Simulation summary

Task: estimate the r²SCAN result for Zr2ScMnS6 [R3, no. 146].
Answer: minimum Mn–S interatomic distance 2.53 Å, minimum Zr–S interatomic distance 2.55 Å and minimum Sc–S interatomic distance 2.56 Å

Task: estimate the r²SCAN result for Sn2FeSc2 [C2/m, no. 12].
Answer: minimum Fe–Sn interatomic distance 2.54 Å, minimum Sc–Fe interatomic distance 2.89 Å and minimum Sc–Sn interatomic distance 2.93 Å

Q: What does r²SCAN give for GaNiCo2N [P4/mmm, no. 123]?
A: The minimum Co–N interatomic distance is 1.86 Å, the minimum Ni–N interatomic distance is 1.89 Å and the minimum Ni–Ga interatomic distance is 2.62 Å.

Task: estimate the r2SCAN+rVV10 result for InY6Ge2Te3 [C2/m, no. 12].
Answer: minimum Y–Ge interatomic distance 2.89 Å, minimum Y–In interatomic distance 3.04 Å and minimum Y–Te interatomic distance 3.05 Å

Task: estimate the r²SCAN result for IrHoSi [Pnma, no. 62].
Answer: minimum Ir–Si interatomic distance 2.46 Å and minimum Ho–Si interatomic distance 2.92 Å

Task: estimate the r²SCAN result for Cs3SrB2O6 [P-3m1, no. 164].
Answer: minimum B–O interatomic distance 1.38 Å, minimum Sr–O interatomic distance 2.54 Å and minimum Cs–O interatomic distance 3.05 Å

Q: What does r²SCAN give for LuPt2Si2 [P4/nmm]?
A: The minimum Pt–Si interatomic distance is 2.35 Å and the minimum Lu–Si interatomic distance is 3.10 Å.

Task: estimate the r2SCAN+rVV10 result for NpK2Br4Cl2 [C2/m, no. 12].
Answer: minimum Np–Cl interatomic distance 2.59 Å, minimum Np–Br interatomic distance 2.76 Å and minimum K–Cl interatomic distance 3.12 Å

Q: What does r2SCAN+U+rVV10 give for Rb2AgMnBr5 [Cmc21]?
A: The minimum Mn–Br interatomic distance is 2.60 Å, the minimum Ag–Br interatomic distance is 2.63 Å and the minimum Rb–Br interatomic distance is 3.30 Å.

Q: What does r²SCAN give for AgNiSe2 [R-3m]?
A: The minimum Ni–Se interatomic distance is 2.43 Å and the minimum Ag–Se interatomic distance is 2.49 Å.

Task: estimate the r²SCAN result for Na3Y2PuS6 [C2/m].
Answer: minimum Y–S interatomic distance 2.75 Å, minimum Pu–S interatomic distance 2.80 Å and minimum Na–S interatomic distance 2.90 Å

Q: What does r²SCAN give for Ca5Sr4 [I4/mmm, no. 139]?
A: The minimum Sr–Ca interatomic distance is 3.99 Å and the distance between nearest calcium atoms is 4.01 Å.

Task: estimate the r2SCAN+rVV10 result for Ti4MgTe8 [R-3m, no. 166].
Answer: minimum Ti–Te interatomic distance 2.77 Å and minimum Mg–Te interatomic distance 2.88 Å

Task: estimate the r²SCAN result for Rh2CoYC [P4/mmm, no. 123].
Answer: minimum Co–C interatomic distance 1.94 Å, minimum Rh–C interatomic distance 2.09 Å and minimum Y–Rh interatomic distance 2.85 Å

Q: What does r2SCAN+rVV10 give for MgBiAgTe3 [P2_1/m, no. 11]?
A: The distance between nearest silver atoms is 2.73 Å, the minimum Ag–Te interatomic distance is 2.76 Å, the minimum Mg–Te interatomic distance is 2.77 Å and the minimum Bi–Te interatomic distance is 2.99 Å.

Task: estimate the r²SCAN result for La6Au2CO [P21/c].
Answer: minimum La–C interatomic distance 2.61 Å, minimum La–O interatomic distance 2.63 Å and minimum La–Au interatomic distance 3.07 Å

Task: estimate the r²SCAN result for CaLa2YRu [P4/mmm].
Answer: minimum La–Ru interatomic distance 2.79 Å, minimum Y–Ru interatomic distance 2.80 Å and minimum Ca–Y interatomic distance 3.95 Å

Task: estimate the r²SCAN result for ZnC4O4·2H2O [C2/c].
Answer: minimum H–O interatomic distance 0.98 Å, distance between nearest carbon atoms 1.21 Å, minimum C–O interatomic distance 1.25 Å and minimum Zn–O interatomic distance 2.05 Å

Task: estimate the r2SCAN+rVV10 result for Cd3Te2O6Cl2 [C2/m, no. 12].
Answer: minimum Te–O interatomic distance 1.85 Å, minimum Cd–O interatomic distance 2.22 Å and minimum Cd–Cl interatomic distance 2.63 Å

Q: What does r²SCAN give for Co7Gd2 [R-3m, no. 166]?
A: The distance between nearest cobalt atoms is 2.35 Å and the minimum Gd–Co interatomic distance is 2.91 Å.

Task: estimate the r²SCAN result for NbIn [I4/mmm].
Answer: distance between nearest niobium atoms 2.80 Å and minimum Nb–In interatomic distance 2.97 Å

Task: estimate the r2SCAN+rVV10 result for RbLiPtCl6 [P312].
Answer: minimum Pt–Cl interatomic distance 2.33 Å, minimum Li–Cl interatomic distance 2.52 Å and minimum Rb–Cl interatomic distance 3.23 Å

Q: What does r²SCAN give for Ni4LaP12 [Im-3, no. 204]?
A: The distance between nearest phosphorus atoms is 2.22 Å, the minimum Ni–P interatomic distance is 2.32 Å and the minimum La–P interatomic distance is 3.06 Å.

Task: estimate the r²SCAN result for YBCO-247 (Ba4Y2Cu7O15).
Answer: minimum Cu–O interatomic distance 1.82 Å, minimum Y–O interatomic distance 2.38 Å and minimum Ba–O interatomic distance 2.73 Å

Q: What does r²SCAN give for Pt5Co2Fe [Pbam, no. 55]?
A: The minimum Co–Pt interatomic distance is 2.64 Å, the minimum Fe–Pt interatomic distance is 2.65 Å and the distance between nearest platinum atoms is 2.70 Å.

Task: estimate the r2SCAN+rVV10 result for Na4PoSe [P4/mmm].
Answer: minimum Na–Se interatomic distance 3.00 Å and minimum Na–Po interatomic distance 3.14 Å

Task: estimate the r²SCAN result for ZnNi4Sb [C2/m, no. 12].
Answer: distance between nearest nickel atoms 2.54 Å, minimum Ni–Sb interatomic distance 2.56 Å and minimum Ni–Zn interatomic distance 2.56 Å

Task: estimate the r²SCAN result for ScFeAl [Imma].
Answer: distance between nearest iron atoms 2.57 Å, minimum Fe–Al interatomic distance 2.58 Å and minimum Sc–Fe interatomic distance 2.95 Å

Task: estimate the r²SCAN result for Pd3Ba4 [R-3m, no. 166].
Answer: minimum Ba–Pd interatomic distance 3.31 Å

Q: What does r²SCAN give for Al2Ni7Y3 [R-3m, no. 166]?
A: The minimum Ni–Al interatomic distance is 2.42 Å, the distance between nearest nickel atoms is 2.48 Å, the minimum Y–Ni interatomic distance is 2.91 Å and the minimum Y–Al interatomic distance is 2.96 Å.

Q: What does r²SCAN give for Al4Pt3NiY2 [P-4m2, no. 115]?
A: The minimum Ni–Al interatomic distance is 2.44 Å, the minimum Pt–Al interatomic distance is 2.44 Å and the minimum Y–Pt interatomic distance is 3.16 Å.

Q: What does r2SCAN+rVV10 give for Bi4Eu3Li4 [Immm, no. 71]?
A: The minimum Li–Bi interatomic distance is 2.86 Å, the minimum Eu–Bi interatomic distance is 3.27 Å and the minimum Li–Eu interatomic distance is 3.43 Å.